Simulation summary

formula  symmetry  system  functional  remark  result
ZrWS2Se2  Pm  -  PBEsol  -  N(E) within ~0.4 eV of E$_F$ 0.247 states/eV per atom
Ta$_3$AlC$_2$ MAX phase  -  (0001)-plane biaxial strain: +3.6%  PBE  -  N(E) within ~0.4 eV of E$_F$ 0.313 states/eV per atom
InBi  Pmmn  -  PBE+D4  -  N(E) within ~0.4 eV of E$_F$ 0.482 states/eV per atom; G$_H$ 18.52 GPa; Young's modulus E in the Hill approximation 49.26 GPa; Poisson's ratio (Hill) 0.330; longitudinal sound velocity v$_l$ (polycrystalline) 2.838 km/s; polycrystalline shear wave velocity 1.430 km/s
antiperovskite Co$_3$ZnN  -  FM spin arrangement  RPBE  -  N(E) within ~0.4 eV of E$_F$ 0.869 states/eV per atom; spin polarisation near the Fermi level -37.61 %; maximum local spin moment 1.026 μB
HfMn$_4$Al$_8$  I4/mmm  applied [110]–[001] shear of +0.75%  PBE  -  N(E) within ~0.4 eV of E$_F$ 0.666 states/eV per atom; strain energy E$_s$ 0.201 meV atom⁻¹; shear component of the stress tensor 0.608 GPa
CdMnTe$_2$  Pmmm  applied [010]–[100] shear of +3.6%  revTPSS  doubtful  N(E) within ~0.4 eV of E$_F$ 0.185 states/eV per atom
TaWAl$_{10}$  P312  +2.4% [11-20] uniaxial strain  LAK  doubtful  N(E) within ~0.4 eV of E$_F$ 0.261 states/eV per atom
Co$_5$Pd$_3$Si$_2$Ge$_2$  Pmm2  -  PBE  -  N(E) within ~0.4 eV of E$_F$ 0.792 states/eV per atom; spin polarisation near the Fermi level -18.39 %; maximum local spin moment 0.656 μB
Ta$_2$HfNbCo$_6$Ga$_2$  P3m1  -  r2SCAN  -  N(E) within ~0.4 eV of E$_F$ 1.139 states/eV per atom
NbSi$_7$C$_8$  P3m1  -  LDA  -  N(E) within ~0.4 eV of E$_F$ 0.127 states/eV per atom
Si$_2$C  P3m1  pressure: 6 GPa  PBE  -  N(E) within ~0.4 eV of E$_F$ 0.150 states/eV per atom
MnFe$_4$Pd$_{11}$  Cm  -  AM05  -  N(E) within ~0.4 eV of E$_F$ 0.923 states/eV per atom; spin polarisation near the Fermi level -43.15 %; maximum local spin moment 3.708 μB